DFT results

We ran DFT (PBEsol) on Fe2PtNi [Pmmm] and found that its D(E) averaged from about 0.2 eV below to about 0.2 eV above EF is 0.632 states/eV per atom, its mean magnitude of the group velocity on the Fermi surface is 4.049 10⁵ m/s, its electron spin polarization in an energy window around EF is -41.63 %, its arithmetic mean of the Voigt and Reuss shear moduli is 99.26 GPa, its VRH-averaged elastic modulus E is 259.1 GPa and its maximum atom-resolved spin moment is 2.691 Bohr magnetons.